We ran r2SCAN+SOC on VMoPt4 [Pmmm] and found that its orbital moments (spins along c, V) is 0.068 μB and its orbital moments (spins along a, V) is -0.006 μB.
When PdAg2F [P4/mmm] is calculated with DFT (r2SCAN), the absorption of a small sphere in water (400 to 700 nm) is 29 μm²/μm³ and the absorption of a small sphere in water (700 to 1350 nm) is 9.2 μm²/μm³.
When Ti3Ni7As4 [C2/m] is calculated with DFT (r2SCAN), the states at the Fermi level per eV per atom of its element (Ti 3d) is 0.96, the states at the Fermi level per eV per atom of its element (Ni 3d) is 0.55, the states at the Fermi level per eV per atom of its element (As 4s) is 0.020 and the states at the Fermi level per eV per atom of its element (As 4p) is 0.17.
When B19 MgCd is calculated with DFT (r2SCAN), the states at the Fermi level per eV per atom of its element (Cd 4d) is 0.005.